First-principles data

| crystal | space group | case | method | volume [Å³/atom] |
|---|---|---|---|---|
| ordered Sn0.25Si0.25Ge0.5 | P3m1 | biaxially strained by +0.8% in the (0001) plane | DFT (PBE) | 26.2 |